Calculated properties

Formula  Case  Method  Remark  Result
amorphous SiO2 surface with an OH density of 4.1 nm⁻²  reaction O-H* + Ru(dmbd)(CO)3 → O-Ru(CO)3(dmbd·H)* (Ru(dmbd)(CO)3 = tricarbonyl(2,3-dimethylbutadiene)ruthenium) at a full inhibitor layer of (dimethylamino)trimethylsilane (bound by SiMe3(NMe2) + H* → SiC3H9* + C2H7N; 2.8 per nm²), less one molecule per cell,, slab cell with a surface area of 1.45 nm²  HSE06-D3(BJ)//r²SCAN+rVV10  not checked against measurements; one patch of a glass that a learned potential made; the slab has a lower form  transition-state energy (relative to the separated reactants) 1.52 eV; activation barrier (from the adsorbed state) 2.22 eV; reaction energy (from the separated reactants to the adsorbed products) 0.41 eV
bare (0001) face of ruthenium  reaction RuO4 → RuO3* + O* at a full inhibitor layer of acetic acid (bound by AcOH → C2H3O2* + ½ H2; 7.6 per nm²), less one molecule per cell,, slab cell with a surface area of 1.57 nm²  optB88-vdW//r²SCAN+rVV10  not checked against measurements  transition-state energy (relative to the separated reactants) -2.86 eV; shift of the transition-state energy by the inhibitor (inhibited less uninhibited surface, each at its best site) 1.70 eV; reaction energy (from the separated reactants to the adsorbed products) -3.17 eV
non-crystalline Si3N4 with 4.3 surface NH2 and 4.3 surface NH per square nanometer  reaction Ru(tmm)(CO)3 → Ru(tmm)(CO)2* + CO (Ru(tmm)(CO)3 = tricarbonyl(trimethylenemethane)ruthenium) at a full inhibitor layer of benzenethiol (bound by PhSH + NH2* → C6H5S* + NH3; 3.4 per nm²), slab cell with a surface area of 1.16 nm²  r²SCAN+rVV10  not checked against measurements; a higher saddle may lie on the way; from a constrained structure, not a true saddle; its edge-sharing tetrahedra may be unusually reactive; one patch of a glass that a learned potential made; the slab has a lower form  transition-state energy (relative to the separated reactants) 2.59 eV; activation barrier (from the adsorbed state) 3.09 eV; shift of the transition-state energy by the inhibitor (inhibited less uninhibited surface, each at its best site) 1.67 eV
bare (110) face of tungsten  reaction Mo(CO)6 → Mo(CO)5* + CO* at a full inhibitor layer of ethanol (bound by EtOH → C2H5O* + ½ H2; 6.7 per nm²), less one molecule per cell,, slab cell with a surface area of 1.48 nm²  optB88-vdW//r²SCAN+rVV10  not checked against measurements; the inhibitors move aside, over an unknown barrier; the reference layer relaxed to a lower form; the top may be a constrained point on the way into the layer  transition-state energy (relative to the separated reactants) 2.05 eV; shift of the transition-state energy by the inhibitor (inhibited less uninhibited surface, each at its best site) 6.55 eV
amorphous Al2O3 surface with an OH density of 7.2 nm⁻²  reaction MoCl5 → MoCl4* + Cl* at a full inhibitor layer of hexanethiol (bound by HexSH + OH* → C6H13S* + H2O; 4.5 per nm²), slab cell with a surface area of 1.11 nm²  optB88-vdW//r²SCAN+rVV10  not checked against measurements; a higher saddle may lie on the way; a surface atom is drawn up, over an unknown barrier; an unconfirmed saddle; one patch of a glass that a learned potential made; the slab has a lower form  transition-state energy (relative to the separated reactants) 1.08 eV; activation barrier (from the adsorbed state) 1.80 eV; shift of the transition-state energy by the inhibitor (inhibited less uninhibited surface, each at its best site) 2.66 eV
amorphous HfO2 surface with an OH density of 6.7 nm⁻²  reaction O-H* + HfCp(NMe2)3 → O-Hf(C5H5)(NMe2)2* + HNMe2 (HfCp(NMe2)3 = (cyclopentadienyl)tris(dimethylamido)hafnium) at a full inhibitor layer of hexafluoroacetylacetone (enol) (bound by Hhfac + OH* → C5HO2F6* + H2O; 2.5 per nm²), slab cell with a surface area of 1.19 nm²  optB88-vdW//r²SCAN+rVV10  not checked against measurements; from a constrained structure, not a true saddle; one patch of a glass that a learned potential made  transition-state energy (relative to the separated reactants) 3.84 eV; activation barrier (from the adsorbed state) 4.83 eV; shift of the transition-state energy by the inhibitor (inhibited less uninhibited surface, each at its best site) 5.58 eV
bare Cu(111)  reaction [C6H5S]* + Hf(NMe2)4 → NMe2* + [C6H5S]Hf(NMe2)3 (Hf(NMe2)4 = tetrakis(dimethylamido)hafnium) at a full inhibitor layer of benzenethiol (bound by PhSH → C6H5S* + ½ H2; 5.4 per nm²), 1.48 nm² cell  optB88-vdW//r²SCAN+rVV10  not checked against measurements; a lower path may exist; an inhibitor lifts off the surface, over an unknown barrier; from a constrained structure, not a true saddle  transition-state energy (relative to the separated reactants) 9.98 eV; activation barrier (from the adsorbed state) 10.87 eV